compound & space group & theory & remark & net magnetic moment μ [μ_B/atom] \\
\hline
Tb5SiSe4 & I4/m & DFT (r2SCAN) & 4f moments left out & 0.0 \\